First-principles data

With PET-OMat-S (machine-learned potential), we obtain for ZnMnTe₂ in Pmmm a B0 of 52 GPa.